Crystal & Space group & Case & Method & Calculated E$_{gap}$ [eV] & experimental value \\
\hline
YLu3Sb2Se2 & Cm & - & DFT (r2SCAN) & 0.00 & - \\
orthorhombic TiRu$_{2}$NiAl$_{2}$ & Cmmm & - & hybrid DFT (HSE06) & 0.00 & - \\
tetragonal Hf$_{2}$PdAg & P4/mmm & at the lattice parameters of Lu$_{2}$PdAg & DFT (PBEsol) & 0.00 & - \\
hexagonal CuInBi & P6$_{3}$mc & at the lattice parameters of AuInBi & hybrid DFT (HSE06) & 0.00 & - \\
Rb2ZnCl4 & I4/mmm & on the lattice of Rb2CdCl4 & hybrid DFT (HSE06) & 4.78 & - \\
rhombohedral Cd$_{2}$Hg$_{5}$Te$_{7}$ & R3m & at the lattice parameters of Mg$_{2}$Hg$_{5}$Te$_{7}$ & DFT (PBEsol) & 0.00 & - \\
cubic InSn & Pm$\bar{3}$m & - & HSE03 & 0.00 & InSn (phase not stated): band gap 0 eV (a metal, no gap) \\
monoclinic PbSi$_{3}$C$_{6}$ & Cm & at a pressure of 10 GPa & DFT (r2SCAN) & 0.00 & - \\
Sr4SnTe5 & I4/mmm & +1.5% uniaxial strain along [001], other dimensions held & hybrid DFT (HSE06) & 1.21 & - \\
rhombohedral Ba$_{2}$SeTe & R3m & - & DFT (LDA) & 1.63 & - \\
trigonal Mg$_{2}$ZrN$_{2}$ & P$\bar{3}$m1 & -3% uniaxial strain parallel to [0001] & hybrid DFT (HSE06) & 0.00 & - \\
tetragonal TiTa$_{2}$Nb$_{3}$ & P4/mmm & at the lattice parameters of TiTa$_{2}$Mo$_{3}$ & DFT (r2SCAN) & 0.00 & - \\
RbIn2ClBr2 & I4/mmm & on the lattice of KIn2ClBr2 & evGW@r2SCAN & 2.95 & - \\
hexagonal YRh$_{2}$Ga$_{3}$ & P6/mmm & - & hybrid DFT (HSE06) & 0.00 & - \\
FrK3Br4 & Cmmm & on the lattice of FrK3Cl4 & r2SCAN+SOC & 4.78 & - \\
tetragonal HfZrSn & I4mm & - & DFT (r2SCAN) & 0.00 & - \\
PtAl3 & Pm-3m & - & hybrid DFT (HSE06) & 0.00 & - \\
orthorhombic FeNiPd$_{7}$ & Fmm2 & - & rVV10 & 0.00 & - \\
VRh3 & R-3m & - & optB88-vdW & 0.00 & - \\
orthorhombic HfTaTi$_{2}$N$_{4}$ & Pmm2 & - & OFR2 & 0.00 & - \\
rhombohedral CdAlAsS & R3m & - & DFT (PBEsol) & 1.19 & - \\
monoclinic PdTeI$_{2}$ & P2$_{1}$/m & - & rVV10 & 0.00 & - \\
rhombohedral La$_{2}$SbTe & R$\bar{3}$m & - & DFT (r2SCAN) & 0.00 & - \\
KNaS & P4/nmm & - & DFT (LDA) & 2.25 & - \\
tetragonal LaPt$_{2}$Cd$_{2}$ & I4/mmm & - & hybrid DFT (HSE06) & 0.00 & - \\
tetragonal Sc$_{4}$PS$_{4}$ & I4/m & - & DFT (LDA) & 0.00 & - \\
TaCu2Al3 & P4/mmm & - & hybrid DFT (HSE06) & 0.00 & - \\
NbV2CN2 & Amm2 & on the lattice of NbMo2CN2 & HISS+SOC & 0.00 & - \\
orthorhombic MgZn$_{2}$Se$_{3}$ & Pmn2$_{1}$ & - & r2SCAN+D4 & 2.21 & - \\
tetragonal Na$_{2}$CdSnS$_{4}$ & I$\bar{4}$ & - & DFT (PBEsol) & 1.89 & - \\
trigonal Bi$_{2}$STeI$_{2}$ & P3m1 & - & r2SCAN+rVV10 & 1.35 & - \\
hexagonal K$_{2}$Zn$_{2}$PAs & P$\bar{6}$m2 & - & vdW-DF3-opt1 & 0.56 & - \\